Simulation summary

With r2SCAN, we obtain for orthorhombic LuAu3 in Pmmn a compression modulus of 124 GPa.
As measured, Mg2SnO4 (spinel, Fd-3m) has a density of 4.864 g/cm³ (X-ray density). With r2SCAN, we obtain for inverse spinel Mg2SnO4 in Imma a density of 4.76 g/cc, an energy relative to the most stable decomposition products of 10 meV/atom and an atomisation energy per atom of 5.08 eV/atom.